Mg3Zn2O5 in R-3m (at 2 GPa) was studied in rigid-ion Morse (force field), where its volume per atom equals 9.2 Å^3/atom.